crystal; space group; method; result
BaSrIrGe; R3m; r2SCAN+rVV10; "Ba 5p orbital occupancy per atom 6.0; barium 5p band centre (filled states only, Fermi level at zero) -13.98 eV; Ir 5d orbital occupancy per atom 8.4; iridium 5d band centre (filled states only, Fermi level at zero) -2.47 eV; Ge 4s orbital occupancy per atom 1.6; germanium 4s band centre (filled states only, Fermi level at zero) -8.85 eV"
KHfCl14; P1, #1; r2SCAN+rVV10; "K 3p orbital occupancy per atom 6.0; occupied K 3p band centre relative to the VBM -11.66 eV; Hf 5d orbital occupancy per atom 2.4; Cl 3p orbital occupancy per atom 5.1; occupied Cl 3p band centre relative to the VBM -1.97 eV"
Cs3ZrF7; Cm, #8; r2SCAN; "Cs 5p orbital occupancy per atom 5.9; occupied Cs 5p band centre relative to the VBM -5.31 eV; Zr 4d orbital occupancy per atom 1.5; occupied Zr 4d band centre relative to the VBM -2.78 eV; F 2p orbital occupancy per atom 5.7; occupied F 2p band centre relative to the VBM -1.71 eV"
NiRhSn2; Pmc21, #26; r2SCAN; "Sn 5p orbital occupancy per atom 2.6; tin 5p band centre (filled states only, Fermi level at zero) -3.39 eV"
SnSi2As4; P-42m, #111; r2SCAN; "As 4p orbital occupancy per atom 3.5; occupied As 4p band centre relative to the VBM -3.20 eV"
Ba2SrTeO6; Fm-3m, #225; r2SCAN; "O 2p orbital occupancy per atom 5.2; occupied O 2p band centre relative to the VBM -1.71 eV"
Ba2PdZn6Al; R-3m, #166; r2SCAN; "Al 3p orbital occupancy per atom 3.6; aluminum 3p band centre (filled states only, Fermi level at zero) -2.53 eV"
C11H13NO4; P-1, #2; r2SCAN+rVV10; "C 2p orbital occupancy per atom 2.7; occupied C 2p band centre relative to the VBM -5.12 eV; H 1s orbital occupancy per atom 0.7; occupied H 1s band centre relative to the VBM -5.61 eV; O 2p orbital occupancy per atom 4.4; occupied O 2p band centre relative to the VBM -3.71 eV"
BaPd6Ga4; P-6m2, #187; r2SCAN; "Ga 4p orbital occupancy per atom 2.1; gallium 4p band centre (filled states only, Fermi level at zero) -3.51 eV"
TiPt6Cu3; P21/m, #11; r2SCAN; "Ti 3d orbital occupancy per atom 2.7; titanium 3d band centre (filled states only, Fermi level at zero) -3.10 eV; Pt 5d orbital occupancy per atom 9.0; platinum 5d band centre (filled states only, Fermi level at zero) -3.51 eV; Cu 3d orbital occupancy per atom 9.7; copper 3d band centre (filled states only, Fermi level at zero) -2.36 eV"
Ag3NbO4; Pmn21; r2SCAN; "Ag 4d orbital occupancy per atom 9.8; occupied Ag 4d band centre relative to the VBM -2.41 eV; Nb 4d orbital occupancy per atom 2.7; occupied Nb 4d band centre relative to the VBM -4.19 eV; O 2p orbital occupancy per atom 4.9; occupied O 2p band centre relative to the VBM -3.36 eV"
KAgZrSeS2; P21/m, #11; r2SCAN; "K 3p orbital occupancy per atom 6.0; occupied K 3p band centre relative to the VBM -14.20 eV; Ag 4d orbital occupancy per atom 9.8; occupied Ag 4d band centre relative to the VBM -4.46 eV; Zr 4d orbital occupancy per atom 2.6; Se 4p orbital occupancy per atom 4.8"
YFe5Ga7; Imm2; r2SCAN; "Ga 4p orbital occupancy per atom 2.3; gallium 4p band centre (filled states only, Fermi level at zero) -3.89 eV"
SrVP; P4/nmm, #129; r2SCAN+rVV10; "V 3d orbital occupancy per atom 4.0; vanadium 3d band centre (filled states only, Fermi level at zero) -1.84 eV; P 3p orbital occupancy per atom 4.3; phosphorus 3p band centre (filled states only, Fermi level at zero) -3.63 eV"
Ca2CuN2; I4/mmm, #139; r2SCAN; "Cu 3d orbital occupancy per atom 9.4; copper 3d band centre (filled states only, Fermi level at zero) -3.24 eV; N 2p orbital occupancy per atom 4.6; nitrogen 2p band centre (filled states only, Fermi level at zero) -2.05 eV"
Cu(C2SO4F3)2·4H2O; P-1, #2; r2SCAN+U+rVV10; "Cu 3d orbital occupancy per atom 9.2; occupied Cu 3d band centre relative to the VBM -2.76 eV; H 1s orbital occupancy per atom 0.4; occupied H 1s band centre relative to the VBM -6.96 eV; C 2p orbital occupancy per atom 1.8; occupied C 2p band centre relative to the VBM -6.65 eV"
Bi2RuO6; C2/m, #12; r2SCAN; "O 2p orbital occupancy per atom 4.9; occupied O 2p band centre relative to the VBM -3.53 eV"
Cu6Ag; Immm, #71; r2SCAN; "Cu 3d orbital occupancy per atom 9.8; copper 3d band centre (filled states only, Fermi level at zero) -2.91 eV; Ag 4d orbital occupancy per atom 9.8; silver 4d band centre (filled states only, Fermi level at zero) -5.27 eV"
C14H32CaN10O16; P-1; r2SCAN+rVV10; "C 2p orbital occupancy per atom 2.3; occupied C 2p band centre relative to the VBM -6.35 eV; O 2p orbital occupancy per atom 4.9; occupied O 2p band centre relative to the VBM -4.15 eV; N 2p orbital occupancy per atom 3.4; occupied N 2p band centre relative to the VBM -5.28 eV"
Na2Sr(CO3)2; R-3, #148; r2SCAN; "C 2p orbital occupancy per atom 1.4; occupied C 2p band centre relative to the VBM -5.84 eV; O 2p orbital occupancy per atom 4.9; occupied O 2p band centre relative to the VBM -2.94 eV"
Hf3Ti2Ge3; P63/mcm, #193; r2SCAN; "Ge 4p orbital occupancy per atom 3.1; germanium 4p band centre (filled states only, Fermi level at zero) -3.26 eV"
ThRu4As12; Im-3; r2SCAN; "Th 6d orbital occupancy per atom 2.5; Th 5f orbital occupancy per atom 0.7; occupied Th 5f band centre relative to the VBM -2.04 eV; Ru 4d orbital occupancy per atom 7.4; occupied Ru 4d band centre relative to the VBM -2.81 eV; As 4s orbital occupancy per atom 1.6"
Y3Au2; P4/mbm, #127; r2SCAN; "Y 4d orbital occupancy per atom 2.1; yttrium 4d band centre (filled states only, Fermi level at zero) -1.85 eV; Au 5d orbital occupancy per atom 9.5; gold 5d band centre (filled states only, Fermi level at zero) -5.10 eV"
Fr2H2Se; C2/c, #15; r2SCAN+rVV10; "H 1s orbital occupancy per atom 1.0; occupied H 1s band centre relative to the VBM -7.77 eV; Se 4p orbital occupancy per atom 5.4; occupied Se 4p band centre relative to the VBM -0.37 eV"
EuGe3; P63/mmc; r2SCAN; "Eu 5d orbital occupancy per atom 1.9; europium 5d band centre (filled states only, Fermi level at zero) -3.81 eV; Eu 4f orbital occupancy per atom 6.8; europium 4f band centre (filled states only, Fermi level at zero) -0.63 eV; Ge 4s orbital occupancy per atom 1.4; germanium 4s band centre (filled states only, Fermi level at zero) -8.12 eV"
FrPaS3; Pm-3m, #221; r2SCAN+rVV10; "Pa 6d orbital occupancy per atom 2.8; Pa 5f orbital occupancy per atom 1.7; occupied Pa 5f band centre relative to the VBM -1.50 eV; S 3p orbital occupancy per atom 4.5; occupied S 3p band centre relative to the VBM -1.83 eV"
AlHf3N2; P63/mmc, #194; r2SCAN; "Al 3p orbital occupancy per atom 2.2; aluminum 3p band centre (filled states only, Fermi level at zero) -2.63 eV; Hf 5d orbital occupancy per atom 2.7; hafnium 5d band centre (filled states only, Fermi level at zero) -3.21 eV; N 2p orbital occupancy per atom 4.1; nitrogen 2p band centre (filled states only, Fermi level at zero) -5.55 eV"
Rb2In2B2P4O16(OH)2; P-1, #2; r2SCAN; "H 1s orbital occupancy per atom 0.3; occupied H 1s band centre relative to the VBM -6.48 eV; B 2p orbital occupancy per atom 1.1; occupied B 2p band centre relative to the VBM -6.44 eV; P 3p orbital occupancy per atom 1.1; occupied P 3p band centre relative to the VBM -5.02 eV"
NbMnCoIr; Pmmm, #47; r2SCAN; "Nb 4d orbital occupancy per atom 4.3; niobium 4d band centre (filled states only, Fermi level at zero) -3.46 eV; Mn 3d orbital occupancy per atom 5.5; manganese 3d band centre (filled states only, Fermi level at zero) -3.11 eV; Co 3d orbital occupancy per atom 7.7; cobalt 3d band centre (filled states only, Fermi level at zero) -2.66 eV"
Rb3BiPu3Se8; C2/m, #12; r2SCAN+rVV10; "Pu 5f orbital occupancy per atom 5.2; plutonium 5f band centre (filled states only, Fermi level at zero) -1.21 eV; Se 4p orbital occupancy per atom 4.6; selenium 4p band centre (filled states only, Fermi level at zero) -2.42 eV"
NiIrVS4; Imma; r2SCAN; "S 3p orbital occupancy per atom 4.6; sulfur 3p band centre (filled states only, Fermi level at zero) -4.19 eV"
LiYCu2P2; P-3m1, #164; r2SCAN; "Y 4d orbital occupancy per atom 2.2; Cu 3d orbital occupancy per atom 9.7; copper 3d band centre (filled states only, Fermi level at zero) -3.74 eV; P 3p orbital occupancy per atom 4.3; phosphorus 3p band centre (filled states only, Fermi level at zero) -4.05 eV"